Calculated properties

Crystal  Space group  System  Theory  Remark  Result
layered LiMoO2(11-20)  R-3m, #166  6.9 Å thick  DFT-PBEsol  -  surface energy 1.87 J/m2
BiVC2 (bismuth vanadium carbide)  P3m1, #156  2D form, number of layers: 1  DFT (LDA)  doubtful: it includes the strain energy of another functional's geometry  energy of formation 0.94 eV/atom